- PuZrH4 [P4/mmm, #123]: r²SCAN Pu spin moment magnitude (with SOC) 4.18 Bohr magnetons
- Na2CaNpBr8 [P2/m, #10]: r2SCAN+U Np spin moment magnitude (with SOC) 2.84 Bohr magnetons
- VWAs4 [Cm, #8]: r²SCAN V spin moment magnitude (with SOC) 0.68 Bohr magnetons, net spin moment with SOC 0.74 μB per formula unit
- TlPb2MnCl8 [P2/m, #10]: r2SCAN+U+rVV10 Tl spin moment magnitude (with SOC) 0.25 Bohr magnetons, Mn spin moment magnitude (with SOC) 4.48 Bohr magnetons